## amorphous SiO₂ with 4.1 OH groups/nm², Sn atom (in C8H25N4Sn; bonded to 4 N, and to O of the surface) of reacted Sn(NMe2)4 (turned into C8H25N4Sn (with H from the slab, on O)), surface coverage 0.69 nm⁻²
r2SCAN ΔSCF on r2SCAN+rVV10 geometries results
remark: its lab check passed, but had no case like this; one small patch, and a learned potential made the glass; the surface is metastable, as it has a lower form; its calibration, in a metal, may not carry over; other products may be lower
Sn 3d5/2 binding energy (referenced to the vacuum level of the adsorbate-free surface, calibrated to one measured line): 492.10 eV